Simulation summary

Task: estimate the PBEsol result for HfN on 2.4 nm HfO2 and 0.7 nm SiO2, oxygen plane with 3 N.
Answer: work of separation (WoS) 8.54 J/m^2

Q: What does our DFT code (PBE) give for Cu Σ5(210) with two B?
A: The work of separation (WoS) is 2.79 J/m^2, the segregation energy E_seg is -1.27 eV per solute and the GB expansion is 0.556 Å.

Q: What does VASP (PBEsol) give for the Y-segregated Σ5(210) GB in Cu?
A: The work of separation (WoS) is 2.85 J/m^2, the segregation energy E_seg is -1.62 eV per solute, the weakest-bound solute segregation energy is -1.62 eV and the GB expansion is 1.07 Å.

Q: What does VASP (PBEsol) give for Ru Σ7(21-30) with B and Ta?
A: The work of separation (WoS) is 5.88 J/m^2, the segregation energy E_seg is -1.71 eV per solute and the solute embrittlement potency (EP) is -0.128 eV per solute.

Task: estimate the PBEsol result for the BO2-terminated Ir/BaZrO3 interface at −2% strain with Sr and Ti in the interfacial region of the oxide.
Answer: work of separation (WoS) 3.31 J/m^2

Q: What does PBEsol give for NiSi2 on Si, type A, Co first, doped to 3 × 10²⁰ cm⁻³?
A: The work of separation (WoS) is 2.47 J/m^2.

Task: estimate the VASP (PBEsol) result for W Σ5(310) with B.
Answer: work of separation (WoS) 6.38 J/m^2, solute embrittlement potency (EP) -0.967 eV per solute, weakest-bound solute segregation energy -4.62 eV and GB expansion 0.401 Å

Q: What does PBEsol give for TiN on a 1.9 nm/0.7 nm HfO2/SiO2 gate dielectric (3 O-plane N, 4 contact-plane Al)?
A: The work of separation (WoS) is 6.79 J/m^2.